HSE06 on r2SCAN geometries predicts that an O atom (bonded to 3 Ga; 1.98 Å from the defect) at interstitial H (charge -1; as a hydroxyl; nearest metals Ga at 2.5 Å, Zn at 2.6 Å, Ga at 2.6 Å, In at 2.8 Å and Ga at 3.0 Å) in amorphous InGaZnO4 quenched at 270 K/ps (remark: such values missed their lab check; a learned potential made the glass; metals trap two of the electrons, and in HSE06 such forms are almost never as stable as charge +1; includes a lasting rearrangement of the glass) has an electric quadrupole coupling constant C_Q of the O-17 nucleus of 4.79 MHz.